First-principles data

crystal; space group; system; theory; result
MoCu3Co2; P-6m2; cell parameters taken from MoRu3Co2; DFT (r2SCAN); magnetic moment 0.6 μB/atom
Au2Ge; Fm-3m; on the lattice of Au2Si; DFT (r2SCAN); "mean distance to the nearest neighbour 2.591 Å; mean distance from the Ge site to its 8 nearest neighbours 2.591 Å"